Calculated properties

* bixbyite indium oxide (Ia-3, No. 206), In-site Hg (Hg(In)), on the In site with 6 O neighbours at a mean 2.19 Å, net spin 0 μB at charge +1 and 1 μB at charge 0: hybrid DFT (HSE06) (remark: such values missed their lab check) emission FWHM at 0 K for electron capture in charge state +1 0.54 eV
* silicon (Si), Sn–Te complex (Sn(Si)–Te(Si)), charge +1, spin 1/2, about C3v symmetry, nucleus: Si with 4 Si at 2.35 to 2.36 Å, 4.49 Å from the atom with the most spin, mean of 3 alike: DD-PBE0 on HSE06 geometries (remark: probably depends on the cell's size; the isotropic part lacks core polarization) isotropic HFCC of ²⁹Si -13.9 MHz, A_dip(²⁹Si) (A∥ = A_iso + 2A_dip) -0.10 MHz
* single Ti impurity atom in glassy SiOₓ with x = 1.5, charge 0, mean over cells: DD-PBE0 on r²SCAN geometries (remark: not checked against measurements; the glass is a bond-switching model; charge or spin leaves the guest in some cells; a lower path may be missing) diffusion barrier for 10 Å of travel starting at the global-minimum site 2.42 eV
* elementary step MoO2I2* → MoOI2* + O* on NH-covered Mo(321) with 12.6 preadsorbed NH per nm², 1.11 nm² cell: r²SCAN+rVV10//rev-vdW-DF2 (remark: the same calculation in rev-vdW-DF2 missed its lab check on clean surfaces' barriers; the barrier may be too high, as the path starts above the reactants' lowest state; the layer rearranges into a higher form than its reference, and a lower one may exist) Ea,app (from the gas-phase reactant) -3.56 eV, ΔETS relative to the clean surface (gas-phase reference for both) 4.07 eV
* 5-coordinate surface site on α-AlF3(01-12), ligand transfer F* + BBr3 → Br* + BFBr2, which hands Br to a top Al atom (originally bonded to 5 F), 1.92 nm² cell: ωB97M-V//r²SCAN+rVV10 (remark: not checked against measurements) energy of the lowest-energy bound state located relative to the separated reactants -1.61 eV
* extra Na atom at an interstitial site near the SiO2/Si3N4 interface, 4.4 Å into the amorphous Si3N4 from interface 2, bonded to 4 N at charge +1, bonded to 4 N at charge -1: HISS (remark: one site in one model; the same calculation in HSE06 missed its lab check) effective correlation energy U_eff at charge state 0 -1.29 eV
* O vacancy close to the SiO2/GaN interface for the two polar orientations of GaN, 6.1 Å into the amorphous SiO2 from interface 1, the Ga face, (0001), of GaN against SiO2, total charge 0, reaction: Si-Si + H2 → Si-H + H-Si: RPBE (remark: one path at one site in one model; may include a change elsewhere in the stack; not checked against measurements) EIS − E(site⁰) − E(H2, gas) 0.35 eV, relative energy of the transition state (zero: separated neutral site and H2 gas molecule) 2.50 eV, ΔEFS vs. neutral site + H2(g) -1.33 eV
* P21/c HfO2 with 6.25% of the cations replaced by Y and 3.12% by Mo, stress-free, one quasi-random Hf29Y2MoO64 cell: r²SCAN+rVV10 mean Bader charge on Y atoms 2.23 e, mean Bader charge on Hf atoms 2.72 e, mean Bader charge on Mo atoms 2.85 e, mean Bader charge on O atoms -1.35 e
* In-Ga-Zn oxide (amorphous, 3:2:1 metal atomic ratio), Zn atom (bonded to 4 O at 1.87 to 2.03 Å), defect-free, quenched sample 5: r²SCAN with semicore states (remark: such values missed their lab check; a learned potential made the glass) zinc-67 quadrupolar coupling C_Q 22.1 MHz
* gas-phase reaction SiCl4 + HBr → SiBrCl3 + HCl: transition-state theory with Eckart tunneling on r²SCAN-D4//ωB97X-D3(BJ) (remark: the same calculation in ωB97M-V missed its lab check on rates) log10 of the high-pressure-limit rate constant (cm³ molecule⁻¹ s⁻¹) at 100 °C -34.6, log10 of the high-pressure-limit rate constant (cm³ molecule⁻¹ s⁻¹) at 200 °C -30.0, log10 of the high-pressure-limit rate constant (cm³ molecule⁻¹ s⁻¹) at 300 °C -26.9, log10 of the high-pressure-limit rate constant (cm³ molecule⁻¹ s⁻¹) at 400 °C -24.7
* gas-phase ligand exchange Ti(CH3)Cl3 + Al(N(CH3)2)3 → Ti(N(CH3)2)Cl3 + Al(N(CH3)2)2(CH3): r²SCAN-D4//ωB97X-D3(BJ) (remark: not checked against measurements) Δ‡H at 298 K (singlet PES, referenced to separated reactants) -10.9 kJ/mol
* amorphous Ga-Zn-O with Ga:Zn = 1:1, Zn atom (bonded to 4 O at 1.89 to 2.06 Å), defect-free, quenched sample 8: LAK on r²SCAN geometries (remark: such values missed their lab check; a learned potential made the glass) zinc-67 quadrupolar coupling C_Q 15.8 MHz
* In-Ga-Zn oxide (amorphous, 2:3:1 metal atomic ratio), O atom (bonded to 1 In and 2 Ga; to 1 In and 3 Ga without the defect; 2.60 Å from the defect) at an O vacancy holding one H (charge -1; as H on metal; the missing O was bonded to 1 In, 2 Ga and 1 Zn; nearest metals Zn at 1.6 Å, Ga at 2.0 Å, Ga at 2.1 Å, In at 2.5 Å and Ga at 2.9 Å): LAK on r²SCAN geometries (remark: such values missed their lab check; a learned potential made the glass; it may ionize in a larger cell; metals trap two of the electrons, and in HSE06 such forms are almost never as stable as charge +1) ¹⁷O quadrupolar coupling constant C_Q -4.58 MHz
* Ruddlesden-Popper phase Sr5Ti4O13 with 2 Ba substituted for Sr in a cell of 2 formula units, lowest arrangement found, stress-free, space group Cc, the ideal Ruddlesden-Popper cell's axes a ≤ b: DFT (PBEsol) (remark: not checked against measurements; functionals disagree on whether it's polar; the cell is polar, so this may be a frozen ferroelectric's response; includes local shifts around the defects) polarization P from ionic displacements and formal charges 6.8 μC cm⁻²
* nickel monosilicide (NiSi) (Pnma, No. 62), Be interstitial (Be(i)): RPBE on r²SCAN geometries (remark: not checked against measurements) solution energy of Be relative to bulk Be 0.96 eV
* In-Ga-Zn oxide (amorphous, 2:1:3 metal atomic ratio), In atom (bonded to 6 O; 2.72 Å from the defect) at an O vacancy (charge +2; the missing O was bonded to 2 In and 2 Zn; nearest metals Zn at 1.8 Å, In at 2.6 Å, Zn at 2.6 Å, In at 2.7 Å and In at 3.4 Å): HSE06 on r²SCAN geometries (remark: such values missed their lab check, which had only other elements; a learned potential made the glass; includes a lasting rearrangement of the glass) nuclear quadrupole interaction constant C_Q(¹¹⁵In) -170 MHz
* grain-boundary diffusion of In along the (10-12)[1-210] symmetric tilt boundary of hcp Ru: RPBE (remark: the same calculation in r2SCAN missed its lab check) E_seg relative to the most stable bulk Ru site (negative = bound) -0.67 eV
* amorphous In-Ga oxide (In:Ga = 2:1), O atom (bonded to 3 In; 3.32 Å from the defect) at an O vacancy (charge 0; the missing O was bonded to 1 In and 2 Ga; nearest metals In at 1.5 Å, Ga at 1.9 Å, In at 3.2 Å, Ga at 3.2 Å and Ga at 3.4 Å): LAK on r²SCAN geometries (remark: such values missed their lab check; a learned potential made the glass; includes a lasting rearrangement of the glass) ¹⁷O quadrupolar coupling constant C_Q 4.91 MHz
* Al(CH3)2* + CuCl* -> Al(CH3)2Cl* + Cu* on Al/Cu-terminated η2 CuAl (001) (lattice parameters b < c < a): r²SCAN+rVV10//rev-vdW-DF2 (remark: the same calculation in rev-vdW-DF2 missed its lab check) activation energy Ea (reference: reactants adsorbed separately) 0.24 eV
* a free-standing (111) film of 3 cation layers cut from monoclinic (P21/c) ZrO2, with 4 × (O replaced by 2 F) on each face per 49 Å² cell: r²SCAN+rVV10 (remark: not checked against measurements) surface stress f along the 7.33 Å cell axis (f > 0 for tension) 0.04 N/m, surface stress σs perpendicular to the 7.33 Å cell vector (negative if compressive) 1.44 N/m, absolute value of the shear surface stress τxy with x parallel to the 7.33 Å lattice vector 0.82 N/m
* clean m-HfO2(001), surface Hf atom (bonded to 5 O, and to O of the adsorbate; 1.1 Å below the adsorbate-free surface's top heavy atom; one of 2 alike) beside intact adsorbed RuO4, coverage 0.95 per nm²: HSE06 ΔSCF on r²SCAN+rVV10 geometries (remark: its lab check passed, but had no case like this; the surface is metastable, as it has a lower form; its calibration, in a metal, may not carry over; a bond of the surface opens; less sure for a transition metal in a compound) BE(Hf 4f7/2) relative to E_vac of the surface prior to adsorption (single-line experimental calibration) 22.10 eV
* N-terminated (10-11) surface of epsilon-phase TaN containing one In-on-Ta point defect at a depth of 0.9 Å, In relaxes off the site: rev-vdW-DF2 (remark: this method missed its lab check on pure metals; a host atom moved far off its site) formation energy of substitutional In at the Ta site relative to InH3(g) − 3/2 H2(g) and Ta(s) -0.07 eV, energy of segregation from the corresponding site 3.3 Å deep to this site (negative if favorable) -2.37 eV
* an O vacancy with added 2 F near the interface of amorphous SiO2 on amorphous InGaZnO4, 3.1 Å into the amorphous InGaZnO4 from interface 2: DFT (r2SCAN) (remark: one site in one model; a lower structure may be missing; not checked against measurements) BE (positive if bound) vs. 2 separate interstitial F 5.1 Å into a-InGaZnO4, EF set at the a-InGaZnO4 VBM 2.96 eV
* amorphous HfAl2O5, reaction Al-O + H2 → Al-H + H-O of one molecule with one Al-O bond, at one 1.79 Å bond picked as typical, with the attacked Al bonded to 4 O, and the leaving O to 1 Al and 2 Hf at angles of 120° and 128° to the bond, at the transition state: r²SCAN+rVV10 (remark: a learned potential made the glass; other bonds change too; the attacked bond doesn't fully break) imaginary frequency ν‡ with the rest of the glass network frozen 660 cm-1, distance between the attacked Al and the leaving O 1.90 angstrom, distance of the molecule's attacking hydrogen atom from the attacked aluminum atom 1.99 angstrom, distance of the transferred hydrogen from the incoming molecule's attacking hydrogen 1.26 angstrom, r(leaving O···transferred H) 1.10 angstrom
* HfSiO4 (I41/amd), Cu on Hf's site, charge -1, spin 1, about C2v symmetry, nucleus: O with 1 Si at 1.63 Å and 2 Hf at 2.13 to 2.29 Å, 4.44 Å from the atom with the most spin, mean of 2 alike: r²SCAN on HSE06 geometries (remark: in a test radical the isotropic part was over 25% off the all-electron value) ¹⁷O A_iso -2.42 MHz, anisotropic ¹⁷O hyperfine coupling constant b (A∥ = a + 2b) -1.64 MHz
* W segregated at the Σ7 (321)[-111] symmetric tilt grain boundary in fcc Cu, one solute atom per 0.96 nm²: DFT (r2SCAN) (remark: only its sign was checked against measurements) free-surface minus interface segregation energy per solute atom (Rice-Wang, negative = embrittling), with the solute at its as-cleaved surface site 1.01 eV, change in the Griffith work of interfacial separation due to the solute (solute left at the site where cleavage finds it) 0.17 J m⁻²
* bimolecular gas-phase abstraction step O + Zn(C2H5)2 → Zn(C2H4)(C2H5) + OH: ωB97X-D3(BJ) C–H interatomic distance for the bond that reacts in the first reactant 1.10 angstrom, first-reactant Mayer bond order for the C–H bond that undergoes reaction 0.98, Zn Hirshfeld charge (first reactant) 0.48 e, net atomic charge on the first reactant's reaction-site C from Hirshfeld population analysis -0.14 e
* bare Cr2O3(01-12), reaction Cr(HCOO)* + HCOOH(g) → Cr(HCOO)2* + H* (on O) at a top Cr atom (originally bonded to 5 O), 1.32 nm² cell: ωB97M-V//r²SCAN+rVV10 (remark: not checked against measurements; a state may be metastable) reaction energy for uptake of the ligand -1.80 eV
* amorphous In-Ga-Zn oxide (In:Ga:Zn = 10:1:1), O atom (bonded to 2 In and 1 Ga; 3.10 Å from the defect) at interstitial H (charge -1; as H on metal; nearest metals In at 1.8 Å, Ga at 2.3 Å, In at 2.9 Å, In at 2.9 Å and In at 3.7 Å): DFT (r2SCAN) (remark: such values missed their lab check; a learned potential made the glass; usually not the lowest form at this charge) ¹⁷O quadrupolar coupling constant C_Q 5.19 MHz, electric field gradient asymmetry parameter 0.21
* BN in the cubic F-43m structure with 1.56% of the N atoms replaced by Se (1.3×10²¹ cm⁻³), periodic array of neutral dopants, at the undoped r2SCAN lattice, no spin-orbit coupling: TASK on r²SCAN geometries (remark: not checked against measurements) EF − EC (rigid-band approximation, undoped host at the same electron concentration) 0.508 eV, Fermi-level DOS of the undoped crystal in the rigid-band approximation (RBA) at the same electron density n 4.1e+21 per eV per cm³
* clean (101) face of TiO2 in the anatase structure, Cl atom (in Cl2HSi; bonded to Si, and to Ti of the surface; one of 2 alike) of reacted SiHCl3 (split into Cl2HSi (on O and Ti) and Cl (on Ti)), coverage 0.86 per nm²: HSE06 ΔSCF on r²SCAN+rVV10 geometries (remark: not checked against measurements; other products may be lower) Cl 2p3/2 XPS chemical shift referenced to the Cl atom bonded to Si in the free SiHCl3 molecule -1.01 eV
* copper(I) iodide (CuI) (F-43m, No. 216), in tension along [110], other stresses relaxed: DFT (r2SCAN) smallest Christoffel matrix eigenvalue ρv² over all directions at 10% tensile strain 6.8 GPa, smallest Christoffel matrix eigenvalue ρv² over all directions at 15% tensile strain 3.8 GPa